## rhombohedral perovskite AlLaO3, oxygen divacancy (V_{O}–V_{O}), charge +2, atom: Al with 4 O at 1.83 to 1.91 Å, 1.9 Å from the defect
PBEsol ΔSCF on r2SCAN geometries results
remark: such values missed their lab check, which had only other elements
core-level Al 2p binding-energy shift (relative to the perfect crystal): -0.45 eV

## AlN, aluminum-on-nitrogen antisite (Al_{N}), charge +4, atom: Al with 4 N at 2.05 to 2.14 Å and 5 Al at 2.45 to 2.49 Å, part of the defect
r2SCAN ΔSCF results
remark: such values missed their lab check, which had only other elements; metastable, as the same atoms form a lower defect
core-level Al 2p binding-energy shift (relative to the perfect crystal): 3.14 eV
initial-state part of the Al 2p shift (relative to the perfect crystal): 3.82 eV
final-state (screening) part of the Al 2p shift (relative to the perfect crystal): -0.68 eV

## ZrO2 on Al2O3 (both amorphous), Al atom (bonded to 4 O at 1.76 to 1.82 Å; 2.7 Å from the defect's centre; 3.1 Å into the amorphous Al2O3 from the interface) at an O vacancy (charge +2; 4.2 Å into the amorphous Al2O3 from the interface) in a stack
r2SCAN ΔSCF on HSE06 geometries results
remark: atoms' shifts narrowly missed their lab check; one small model of the interface; includes a wider rearrangement of the stack; the frozen core made Al's shifts 12% off in test molecules
core-level Al 2p binding-energy shift (relative to the same atom without the defect): 0.56 eV